Computed values

melt-quenched amorphous InGaZnO4 (quench rate 3 K/ps), O atom (bonded to 2 In and 1 Ga; 2.95 Å from the defect) at an O vacancy (charge +2; the missing O was bonded to 1 In, 2 Ga and 1 Zn; nearest metals In at 2.2 Å, Zn at 2.4 Å, Ga at 2.5 Å, Ga at 2.8 Å and In at 3.1 Å) / r2SCAN (remark: not checked against measurements; a learned potential made the glass; without the cell's charged background, about 0.2 eV higher per unit of positive charge; with the core hole its sign may differ) / initial-state O 1s core-level binding energy shift relative to the O average in the defect-free film: -0.55 eV / O 1s binding energy shift without final-state effects, relative to the same atom in the absence of the defect: 0.10 eV